Crystal, Space group, System, Theory, Result
cubic Laves phase CaPd2, -, -, DFT (PBEsol), density of states N(E) averaged over approximately E_F ± 0.2 eV 0.572 states/eV per atom
orthorhombic SrPb, Cmcm, "+2% [100] uniaxial strain, lateral dimensions fixed", PBE+D3, density of states N(E) averaged over approximately E_F ± 0.2 eV 0.439 states/eV per atom; average v_F 4.431 10⁵ m/s; ΔE vs. the undeformed cell 2.410 meV/atom; stress along the uniaxial loading direction (positive for tension) 1.088 GPa
orthorhombic Ag2CuSn, Pmm2, "[001], [100] shear strain component = +4.5%", rev-vdW-DF2, density of states N(E) averaged over approximately E_F ± 0.2 eV 0.258 states/eV per atom
monoclinic ordered Hf0.5Zr0.5N, C2/m, -, r2SCAN+rVV10, density of states N(E) averaged over approximately E_F ± 0.2 eV 0.233 states/eV per atom